{"formula": "HgBr", "sg": "I4/mmm, tetragonal", "xc": "HSE06@PBE", "calculated minimum vertical band gap [eV]": 3.350}
{"formula": "InGa2N3", "sg": "I-4m2, tetragonal", "case": "-1% isotropic strain within the (001) plane", "xc": "HSE06@PBE", "calculated minimum vertical band gap [eV]": 1.814}